First-principles data

crystal & theory & remark & 298 K reaction enthalpy [eV] \\
\hline
reaction 1/2 [RuF5]2(g) + 5/4 CH3OH(g) → Ru(s) + 5/4 CO(g) + 5 HF(g) & ωB97M-V with measured sublimation enthalpies & this method missed its lab check & -3.54 \\